First-principles data

| crystal | case | functional | remark | result |
|---|---|---|---|---|
| interstitial O near the interface of Si4O5N2 on Si(001) | 5.0 Å into the amorphous Si4O5N2 from interface 2, bonded to 1 N + 1 Si at charge 0, bonded to 2 Si at charge -2 | TASK | one site in one model; its depth differs with its charge; the same calculation in HSE06 missed its lab check | trap energy ET − EV for the 0/-2 transition, referenced to the Si valence band 0.13 eV |
| regular Si-Si bond with added NH near the interface of nitrided SiO2 on Si(001) | d_int = 1.2 Å (in Si, from interface #1) | HISS | one site in one model; a metastable level in HSE06; a lower structure may be missing; the same calculation in HSE06 missed its lab check | trap energy ET − EV for the -1/-2 transition, referenced to the Si valence band 1.31 eV |